First-principles data

- MnBeO2 (space group Pna21): hybrid DFT (HSE06) volume per atom 9.5 A^3/atom
- Co2ThSi2 (space group I4/mmm): DFT (r2SCAN) volume per atom 15.7 A^3/atom
- MnSrAsF (space group P4/nmm): r²SCAN+U volume per atom 19.9 A^3/atom
- Cu5Si3 (space group I4/mcm): DFT (r2SCAN) volume per atom 12.8 A^3/atom
- Sn9In6Ru5Nb7 (space group Pmm2), no spin: DFT (r2SCAN) volume per atom 22.7 A^3/atom
- CrRuPt4 (space group Pmmm): DFT-PBEsol volume per atom 14.2 A^3/atom
- Ru7La3 (space group P321): DFT (r2SCAN) volume per atom 20.2 A^3/atom
- RbThTiS4 (space group P4/nmm): hybrid DFT (HSE06) volume per atom 26.1 A^3/atom
- SnInAu2ScTh (space group I-4): DFT (r2SCAN) volume per atom 25.1 A^3/atom
- La3Hf2N5 (space group I4/mmm): DFT (r2SCAN) volume per atom 16.9 A^3/atom
- Ge2Si3Se5 (space group C2/m): r²SCAN+rVV10 volume per atom 26.7 A^3/atom
- Ga2Ge3Bi5 (space group Pm): r²SCAN+rVV10 volume per atom 30.4 A^3/atom
- PtPbSe (space group P213): r²SCAN+rVV10 volume per atom 21.9 A^3/atom
- Ge2S4F (space group Cmcm): r²SCAN+rVV10 volume per atom 19.2 A^3/atom
- VCu2Au (space group P63/mmc): DFT (r2SCAN) volume per atom 14.7 A^3/atom
- Sr4Mg3Zn5P8 (space group P3m1): LAK volume per atom 22.0 A^3/atom